{"formula": "CuPbS3", "sg": "P21/m", "xc": "rev-vdW-DF2", "remark": "doubtful: the cell's symmetry or starting geometry may have kept it from a lower structure", "V/N [Å^3/atom]": 24.5}